How well do first-principles methods describe CaH12O6I2 (P321)?

Lattice constant a: experiment: 8.4 Å (J1_3 type) | calculated: PBEsol 8.363 Å
Lattice constant c: experiment: 4.26 Å (J1_3 type); 4.25 Å | calculated: PBEsol 4.047 Å
Density: experiment: 2.55 g/cm³ (298 K) | calculated: PBEsol 2.707 g/cm³; r²SCAN+rVV10 2.68 g/cm³